Simulation summary

* bare Cu(111), Si2Cl6 adsorbed on a full inhibitor layer of aniline (bound by aniline → C6H6N* + ½ H2; 5.4 per nm²), less one molecule per cell,, 1.48 nm² cell: optB88-vdW//r2SCAN+rVV10 (remark: not checked against measurements) molecular adsorption energy (negative if bound) -0.52 eV
* low-cristobalite SiO2(101) carrying 4.9 single (non-geminal) silanols per nm², reaction O-H* + MoCl5 → O-MoCl4* + HCl at a full inhibitor layer of (dimethylamino)trimethylsilane (bound by SiMe3(NMe2) + H* → SiC3H9* + C2H7N; 2.5 per nm²), supercell area of 1.63 nm²: r2SCAN+rVV10 reacting H-Cl distance at the transition state 1.40 Å, reacting Mo-O distance at the transition state 2.03 Å, reacting O-H distance at the transition state 1.42 Å, reacting Mo-Cl distance at the transition state 2.58 Å
* TiN (100), bare, reaction Ru(cymene)(chd) → Ru(cymene)* + chd* (Ru(cymene)(chd) = (1,3-cyclohexadiene)(p-cymene)ruthenium) at a full inhibitor layer of butanethiol (bound by BuSH → C4H9S* + ½ H2; 5.6 per nm²), 10 Pa gas pressure, 1.78 nm² cell: transition-state theory on rev-vdW-DF2//r2SCAN+rVV10 (remark: not checked against measurements; a structure isn't fully relaxed; a surface atom is drawn up, over an unknown barrier; from a constrained structure, not a true saddle; its electronic state is in doubt; the inhibitors move aside, over an unknown barrier; the reference layer relaxed to a lower form; the top may be a constrained point on the way into the layer; with estimated vibrations) log10 of the rate constant of the reaction from the adsorbed state in s⁻¹ (250 °C) -74.2
* a-HfO2 (6.7 OH/nm²), reaction [C4H9S]* + LaCp3 → C5H5* + [C4H9S]La(C5H5)2* (LaCp3 = tris(cyclopentadienyl)lanthanum) at a full inhibitor layer of butanethiol (bound by BuSH + OH* → C4H9S* + H2O; 3.3 per nm²), 10 Pa gas pressure, 1.19 nm² cell: transition-state theory on HSE06-D3(BJ)//r2SCAN+rVV10 (remark: not checked against measurements; an unconfirmed saddle; one patch of a glass that a learned potential made; with estimated vibrations) Arrhenius activation energy of the reaction from the adsorbed state (250 °C) 1.22 eV, log10 of the rate constant of the reaction from the adsorbed state in s⁻¹ (250 °C) 1.3, log10 of the forward rate per site in s⁻¹, ignoring the reverse reaction (250 °C) -2.1
* clean tungsten (110) surface, reaction [C6H6N]* + HfCp2Cl2 → Cl* + [C6H6N]Hf(C5H5)2Cl* (HfCp2Cl2 = dichlorobis(cyclopentadienyl)hafnium) at a full inhibitor layer of aniline (bound by aniline → C6H6N* + ½ H2; 2.7 per nm²), less one molecule per cell,, 10 Pa gas pressure, 1.48 nm² cell: transition-state theory on optB88-vdW//r2SCAN+rVV10 (remark: not checked against measurements; from a constrained structure, not a true saddle; with estimated vibrations) log10 of the rate constant of the reaction from the adsorbed state in s⁻¹ (250 °C) -0.3
* ruthenium (0001) with 100% of its fcc hollows filled by adsorbed H, reaction Ru(tmm)(CO)3 → Ru(tmm)(CO)2* + CO* (Ru(tmm)(CO)3 = tricarbonyl(trimethylenemethane)ruthenium), supercell area of 1.01 nm²: rev-vdW-DF2//r2SCAN+rVV10 (remark: r2SCAN+rVV10 missed its lab check on barriers) activation barrier (from the adsorbed state) 1.37 eV, transition-state energy (relative to the separated reactants) 0.96 eV
* bare NiSi(010) slab cut from the Pnma cell with b as its shortest edge, tetrakis(dimethylamido)hafnium adsorbed on a full inhibitor layer of butanethiol (bound by BuSH → C4H9S* + H*; 4.4 per nm²), less one molecule per cell,, 10 Pa gas pressure, 1.13 nm² cell: transition-state theory on optB88-vdW//r2SCAN+rVV10 (remark: not checked against measurements; crowded by its periodic images; the reference layer relaxed to a lower form; the slab has a lower form; with estimated vibrations) log10 of the equilibrium fractional coverage by the intact molecule, ignoring reactions (250 °C) -7.8
* amorphous Si3N4 with 4.3 NH2 and 4.3 NH per nm², carrying the product of N-H* + Ru(acac)2(CO)2 → N-Ru(acac)(CO)2* + Hacac, H2 adsorbed, 10 Pa gas pressure, 2.33 nm² cell: transition-state theory on optB88-vdW//r2SCAN+rVV10 (remark: not checked against measurements; one patch of a glass that a learned potential made; the precursor's own reaction is doubtful; the slab has a lower form) log10 of the equilibrium fractional coverage by the intact molecule, ignoring reactions (250 °C) -7.9